DFT results

Q: What does r2SCAN+rVV10 give for caesium calcium chloride [P6_3/mmc]?
A: The energy of formation is -2.67 eV/atom.

Q: What does r2SCAN meta-GGA give for half-Heusler ScNiBi [F-43m]?
A: The energy of formation is -0.70 eV/atom.